Computed values

Crystal & Space group & Case & Method & Remark & Result \\
\hline
Al$_2$AsPO$_8$ & I$\bar{4}$, #82 & - & r2SCAN0 & doubtful: it includes the strain energy of another functional's geometry & enthalpy of mixing ΔH$_{mix}$ from the I$\bar{4}$ end members AlAsO$_4$ and AlPO$_4$ 1.309 meV per atom \\
GeSi2N4 & Pm & Al substituting for Ge (site 2 of 2), 1 in 4 & DFT (PBEsol) & - & a-axis lattice constant 7.763 Å; b-axis length 2.964 Å; unit cell dimension c 7.769 Å; average distance from the impurity site to the 4 nearest atoms 1.818 Å; volumetric strain based on volume per atom 0.241 % \\